DFT results

| Formula | Symmetry | Case | Theory | Remark | Result |
|---|---|---|---|---|---|
| monoclinic HfY4N5(201) surface | C2/m | - | r²SCAN | - | surface energy 1.60 J/m² |
| rhombohedral Mo3C2 | R-3c | - | r²SCAN | - | bulk modulus 312 GPa |
| orthorhombic NiMnSi | Pnma | - | r²SCAN+rVV10 | - | formation energy -0.54 eV per atom |
| trigonal Bi2Ge2Se5 | P-3m1 | - | r²SCAN+rVV10 | - | density 6.83 g/cm³; energy above competing phases 41 meV/atom; cohesive energy 3.28 eV/atom |
| Ge-I | - | H in an interstitial position (H_{i}) | the study of a defect (r²SCAN, against HSE06's band edges) | - | defect's formation energy in mid-gap, under the growth that favours it 2.27 eV |
| tetragonal Al2SnB2O6F2 | I41/amd | H in an interstitial position (H_{i}) | the study of a defect (r²SCAN, against HSE06's band edges) | - | defect's formation energy in mid-gap, under the growth that favours it 2.01 eV |
| trigonal Gd2NCl2 | P-3m1 | - | r²SCAN+rVV10 | - | exfoliation energy 15.1 meV/Å² |
| rhombohedral HfZnF6 | R-3 | - | r²SCAN+rVV10 | - | density-of-states mass of the electrons 0.57 mₑ; density-of-states mass of the holes 11.03 mₑ; electrons' least distance to the next band, among the states near their edge 0.85 eV; electron mass in the lightest direction 0.55 mₑ; electron mass in the heaviest direction 0.59 mₑ; distance from the electrons' edge to the other spin's 0.00 eV |
| tetragonal Zn2Ag4La | I4/mmm | - | r²SCAN | - | bulk modulus 86 GPa |
| tetragonal BeCoSi2P4 | I-4 | - | r²SCAN | - | largest atomic moment 2.06 μB; magnetisation 0.25 T |
| tetragonal Au8Cu(301) surface | I4/mmm | - | r²SCAN | - | surface energy 0.91 J/m² |
| hexagonal CoMgOS | P63mc | - | r²SCAN+rVV10 | - | formation energy -1.51 eV per atom |
| Ta3Nb2Ge4 | P21/c | (10-2) surface | r²SCAN | - | work function 4.07 eV |
| V4AlC3 MAX phase | P63/mmc | - | OFR2 | - | volume 10.3 Å³ per atom |
| AgVP2Se6 | P1 | - | r²SCAN+U+rVV10 | - | barrier to sliding 1.78 meV/Å²; barrier to sliding, at the harder gap if there are two 1.78 meV/Å² |
| 1T-CrSe2(0001) surface | - | - | r²SCAN+rVV10 | - | surface energy 0.27 J/m² |
| orthorhombic MgTb2BaO5 | Immm | - | HSE06 | 4f levels left out | calculated least direct gap 4.44 eV |
| tetragonal Cu2AgSbSe4 | I-4 | - | HSE06 | - | calculated band gap 0.00 eV |
| As4Se4 | P21/c | (010) surface | r²SCAN+rVV10 | - | semilocal electron affinity 4.15 eV; semilocal ionisation energy 5.24 eV |
| trigonal Fe5Si | P-3m1 | - | r²SCAN | 51% if the elements aren't told apart | share of the equilibrium shape on its main form of face 29 % |
| orthorhombic Ga6Fe6Zr | Immm | - | r²SCAN | - | bulk modulus 135 GPa |
| triclinic Mg7ReO16 | P1 | - | r²SCAN | - | volume 9.9 Å³ per atom |
| orthorhombic Al2BeO4 | Pnma | - | r²SCAN+U | - | net magnetic moment 0.00 μB per atom |
| Ni7SnB16O32 | C2 | - | r²SCAN+U | - | largest atomic moment 1.73 μB; magnetisation 0.05 T; lead of parallel spins over the best other order -5 meV per magnetic atom |
| hexagonal Ni12Y2As7 | P-6 | - | r²SCAN | - | density 8.20 g/cm³; energy above competing phases -6 meV/atom; cohesive energy 4.56 eV/atom; states at Fermi level 0.51 per eV per atom |
| columbite-type V2MgO6 | - | Ag in an interstitial position (Ag_{i}) | r²SCAN | with one Mg atom pushed out of its site | binding energy of one added Ag atom -2.66 eV; volume that one added Ag atom takes up 23.4 Å³ |
| CuAuIn2Te2Se2 | C2 | - | r²SCAN+rVV10 | - | density 6.61 g/cm³; energy above competing phases 69 meV/atom; cohesive energy 3.30 eV/atom |
| triclinic HfDy2O5 | P-1 | - | r²SCAN | - | volume 13.4 Å³ per atom |
| tetragonal CdAg2GeTe4 | I-4 | - | r²SCAN+rVV10 | - | density 5.96 g/cm³; energy above competing phases 4 meV/atom; cohesive energy 2.87 eV/atom |
| WSiO5 | P4/n | - | r²SCAN | - | shear modulus 55 GPa; Young's modulus 120 GPa |
| Ca2Pt7ZnP3 | I-4m2 | neutral Zn vacancy, Zn-rich | r²SCAN | - | formation energy 2.17 eV |
| monoclinic ZnNa2GeO4 | Pc | - | py-sc-fermi, on r²SCAN's energies with HSE06's band edges | - | log10 of the dissolved donor atoms per cm³ 15.3 |